First-principles data

With r²SCAN+rVV10, we obtain for Al2Ti3Se8Br2 in R-3m an E_exf per unit area of 11.0 meV Å⁻² and an exfoliation energy without dispersion correction of 2.4 meV Å⁻².
Calculations on GeSbTe3 in R3m with r²SCAN+rVV10 yield an E_exf per unit area of 23.6 meV Å⁻² and an exfoliation energy without dispersion correction of 7.7 meV Å⁻².
Calculations on AlSiS3 in C2/m with optB86b-vdW yield an E_exf per unit area of 23.0 meV Å⁻².
With r²SCAN+rVV10, we obtain for Hf15Te16 in I4mm an E_exf per unit area of 29.8 meV Å⁻² and an exfoliation energy without dispersion correction of 9.2 meV Å⁻².
With r²SCAN+D4, we obtain for Bi2HgO4 in C2/m an E_exf per unit area of 31.1 meV Å⁻² and an exfoliation energy without dispersion correction of 17.3 meV Å⁻².
Calculations on Tl(IO3)(SeO4) in P21 with r²SCAN+rVV10 yield an E_exf per unit area of 8.5 meV Å⁻² and an exfoliation energy without dispersion correction of -6.1 meV Å⁻².
With r²SCAN+U+rVV10, we obtain for CuS4O13 in P-1 an E_exf per unit area of 12.6 meV Å⁻².
Calculations on PbBi2O4 in P1 with optB86b-vdW yield an E_exf per unit area of 21.3 meV Å⁻².
Calculations on WSeS in Pnnm with vdW-DF3-opt2 yield an E_exf per unit area of 23.5 meV Å⁻².
With r²SCAN+rVV10, we obtain for GeTe in Pnma an E_exf per unit area of 24.4 meV Å⁻² and an exfoliation energy without dispersion correction of 9.8 meV Å⁻².
With r²SCAN+rVV10, we obtain for NbSbS4 in Cmm2 an E_exf per unit area of 18.6 meV Å⁻² and an exfoliation energy without dispersion correction of 5.7 meV Å⁻².
With r²SCAN+rVV10, we obtain for Ta2CSeS in P321 an E_exf per unit area of 20.9 meV Å⁻².
Calculations on Fe9Si13O29(OH)9N in P1 with r²SCAN+U+rVV10 yield an E_exf per unit area of 7.8 meV Å⁻² and an exfoliation energy without dispersion correction of 1.7 meV Å⁻².
With r²SCAN+D4, we obtain for CuHf2Ge2Se6 in Pmn21 an E_exf per unit area of 27.5 meV Å⁻² and an exfoliation energy without dispersion correction of 11.9 meV Å⁻².
With r²SCAN+rVV10, we obtain for Al2Te5 in C2/m an E_exf per unit area of 16.7 meV Å⁻².
Calculations on niobium ditelluride in P63/mmc with r²SCAN+rVV10 yield an E_exf per unit area of 22.3 meV Å⁻² and an exfoliation energy without dispersion correction of 4.8 meV Å⁻².
With r²SCAN+rVV10, we obtain for niobium trisulfide in P21/m an E_exf per unit area of 23.1 meV Å⁻².
Calculations on TaSe in R-3m with r²SCAN+D4 yield an E_exf per unit area of 18.5 meV Å⁻².
Calculations on TaSeCl in C2/m with vdW-DF-cx yield an E_exf per unit area of 18.8 meV Å⁻².
Calculations on Bi6Mo2O15 in P1 with r²SCAN+rVV10 yield an E_exf per unit area of 45.0 meV Å⁻² and an exfoliation energy without dispersion correction of 26.4 meV Å⁻².
With r²SCAN+rVV10, we obtain for NaBa3Cu3P3 in R3m an E_exf per unit area of 28.2 meV Å⁻² and an exfoliation energy without dispersion correction of 19.7 meV Å⁻².